crystal, case, method, remark, "d_min(B_ads···F_surf), nonbonded [Å]", largest change in B-Cl bond length on adsorption [Å]
BCl3 on GaN(10-10) with every surface Ga bonded to one F and every surface N bonded to one H, "not dissociated, surface concentration 1.01E14 cm-2", r2SCAN+rVV10, "at best metastable, as a reacted form is lower in r2SCAN+rVV10", 2.65, 0.014